DFT results

wurtzite zinc monoxide in P63mc, no. 186 | vdW-DF-cx | calculated smallest direct gap: 0.919 eV [experiment: band gap = 3.25 eV (direct)]
TiBiFe2O6 in R3 | DFT (PBEsol) (remark: doubtful: the average over energy may be far from the value at the Fermi level itself, and can even change the other way) | density of states N(E) averaged over approximately EF ± 0.2 eV: 0.778 states/eV per atom | spin polarization P close to the Fermi level: 17.95 %
Cd5S3Se2 in R3m, +3% biaxial strain in the (0001) plane, other dimensions held | DFT (PBEsol) | average electron effective mass: 0.07 m0
Cd6HgTe7 in R3m, -1.5% uniaxial strain along [0001] | PET-OMat-S (machine-learned potential) | atomic volume: 36 Å^3/atom
TaInPCl, sheet | DFT (PBE) | electron work function: 4.2 eV
PbSnCS in R3m, no. 160 | rev-vdW-DF2 | atomic volume: 24 Å^3/atom
Ge2ZrSiO6 in P4/mmm | SevenNet-l3i5 (machine-learned potential) (remark: without LO-TO splitting) | ω_max(Γ): 892 cm⁻¹
VSnS4 in P3m1, no. 156 | r²SCAN+rVV10 | largest atomic spin magnetic moment: 1.276 μB
M'-LuTaO4 in P2/c, +1.5% uniaxial strain along [010], other dimensions held | DFT (r2SCAN) | calculated bandgap: 4.6 eV
K2SnSe3 in P-1, no. 2 | PET-OMat-S (machine-learned potential) | heat of formation: -0.9 eV atom⁻¹
MgZnBr4 in P2/m, no. 10 | rev-vdW-DF2 | calculated bandgap: 3.1 eV
Pt3Fe2Ni5 in P4/mmm, no. 123, in the unit cell of Mn3Fe2Ni5 | DFT (PBEsol) | net magnetic moment μ: 0.8 μ_B/atom
Al3PAsSb in Imm2 | r²SCAN+rVV10 | heat of formation: -0.5 eV atom⁻¹
ScAlP2 in P4/mmm | DFT (PBEsol) | heat of formation: -0.9 eV atom⁻¹
GeSnO4 in Cmmm, no. 65, ε_[010] = -3%, uniaxial | HSE06@PBE | calculated bandgap: 2.9 eV
PtPb in P63/mmc | PET-OMAD-S (machine-learned potential) (remark: without LO-TO splitting) | ω_max(Γ): 155 cm⁻¹
AlB2-type TaB2 in P6/mmm | DFT (LDA) | density of states N(E) averaged over approximately EF ± 0.2 eV: 0.324 states/eV per atom | mean Fermi speed: 9.054 10⁵ m/s
ditantalum pentoxide (Ta2O5) in Cmmm, no. 65, +4.5% biaxial strain in (001), no Poisson relaxation | DFT (PBE) | mh* (harmonic average over directions): 2.452 m0 | E_strained − E_unstrained: 85.10 meV atom⁻¹ | average in-plane stress (σxx + σyy)/2 (tensile > 0): 19.30 GPa
L10 MnGa in P4/mmm, no. 123, external pressure of 9 GPa | DFT (LDA) (remark: without LO-TO splitting) | ω_max(Γ): 312 cm⁻¹
ZrHfO4 in P-4m2, no. 115, external pressure of 12 GPa | PET-OMAD-S (machine-learned potential) | atomic volume: 10 Å^3/atom
Sn3S4Se2, two-dimensional crystal | PBE+D3(BJ) | EA: 5.1 eV
Li4Mn3NiO8 in C2/m | DFT (r2SCAN) | largest atomic spin magnetic moment: 3.720 μB
Mg2AsH in P4/mmm | PW91 | atomic volume: 16 Å^3/atom
Pb2YBiO6 in P4/mmm, no. 123 | PW91 (remark: doubtful: it includes the strain energy of another functional's geometry) | heat of formation: -1.5 eV atom⁻¹